First-principles data

## AlMgNaF6 (space group R3, #146)
DFT-r2SCAN results
mass density: 3.02 g/cm3
E_hull (compound itself excluded from the hull): 11 meV atom⁻¹
cohesive energy per atom: 4.97 eV atom⁻¹

## Na2AuSb (space group P63/mmc)
r²SCAN+rVV10 results
mass density: 6.23 g/cm3
E_hull (compound itself excluded from the hull): 40 meV atom⁻¹
cohesive energy per atom: 2.69 eV atom⁻¹
electronic density of states at the Fermi level N(EF): 0.05 per eV per atom

## SnPtSe (space group R3, #146)
DFT-r2SCAN results
mass density: 10.35 g/cm3
E_hull (compound itself excluded from the hull): -103 meV atom⁻¹
cohesive energy per atom: 4.46 eV atom⁻¹

## LiSb3O7 (space group Pc, #7)
r²SCAN+rVV10 results
mass density: 6.31 g/cm3
E_hull (compound itself excluded from the hull): 20 meV atom⁻¹
cohesive energy per atom: 4.43 eV atom⁻¹

## CuAgBa3O5 (space group C2/c, #15)
DFT-r2SCAN results
mass density: 6.46 g/cm3
E_hull (compound itself excluded from the hull): 17 meV atom⁻¹
cohesive energy per atom: 4.68 eV atom⁻¹

## RhSrH3 (space group Pm-3m, #221)
DFT-PBEsol results
mass density: 6.19 g/cm3
electronic density of states at the Fermi level N(EF): 0.18 per eV per atom

## SnPt2Li2 (space group P3m1, #156)
DFT-r2SCAN results
mass density: 10.27 g/cm3
E_hull (compound itself excluded from the hull): 71 meV atom⁻¹
cohesive energy per atom: 4.16 eV atom⁻¹
electronic density of states at the Fermi level N(EF): 0.27 per eV per atom

## Eu3MgSi2O8 (space group P21/c)
DFT-r2SCAN results
mass density: 6.19 g/cm3
E_hull (compound itself excluded from the hull): -3 meV atom⁻¹
cohesive energy per atom: 6.08 eV atom⁻¹

## KInH3 (space group Pm-3m)
DFT-r2SCAN results
mass density: 3.47 g/cm3
E_hull (compound itself excluded from the hull): 149 meV atom⁻¹
cohesive energy per atom: 2.09 eV atom⁻¹
electronic density of states at the Fermi level N(EF): 0.12 per eV per atom

## YRh3B2 (space group P6/mmm)
DFT-r2SCAN results
mass density: 8.86 g/cm3
cohesive energy per atom: 6.22 eV atom⁻¹
electronic density of states at the Fermi level N(EF): 0.368 per eV per atom

## Ba3Rh2Ge2 (space group I4/mmm)
DFT-r2SCAN results
mass density: 5.26 g/cm3
cohesive energy per atom: 4.17 eV atom⁻¹

## NaLi(BF4)2 (space group Pmma)
DFT-r2SCAN results
mass density: 2.45 g/cm3
E_hull (compound itself excluded from the hull): 14 meV atom⁻¹
cohesive energy per atom: 5.00 eV atom⁻¹